Computed values

* NaFr2AsBr6 (Fm-3m, #225), arsenic-site phosphorus (P(As)), 1 in 4: rev-vdW-DF2 (remark: doubtful: it includes the strain energy of another functional's geometry) substitution energy 0.81 eV
* BiSbSeTe2, antimony-site germanium (Ge(Sb)) in a sheet, 1 in 7: WC calculated largest Eg near the Fermi energy 0.643 eV, calculated ε(lowest unoccupied) − ε(highest occupied) 0.000 eV
* AuAgS2 (P21/c, #14), neutral sulfur-site vacancy (V(S)) (site 1 of 2), 32-atom cell: hybrid DFT (HSE06) calculated largest Eg near the Fermi energy 0.729 eV, calculated ε(lowest unoccupied) − ε(highest occupied) 0.729 eV
* Mo4C3 (R3m, #160), neutral molybdenum-site vacancy (V(Mo)) (site 1 of 4), 28-atom cell: r²SCAN+SOC near-Fermi-level density of states (DOS, window half-width ≈ 0.4 eV) 0.536 states/eV per atom